r2SCAN gives Cu2Ti3O8 (C2/m) a volume of 10.8 Å³/atom.
r²SCAN + spin-orbit coupling gives electrons in Ca4BiNTe (Cmcm) (remark: The undoped crystal's own electrons and holes change the coefficient by 10 μV/K or more up to 10¹⁸ per cm³ at 900 K, and the second set's often at heavier doping and lower temperature too. Those values hang on the gap, and on giving electrons and holes the same relaxation time. r2SCAN usually makes a gap too narrow. HSE06 gives these bands a gap of 0.87 eV) a Seebeck coefficient at 300 K (doping 1e+18 per cm³) of -367 μV/K, a Seebeck coefficient at 300 K (doping 1e+19 per cm³) of -181 μV/K and a Seebeck coefficient at 300 K (doping 1e+20 per cm³) of -56 μV/K.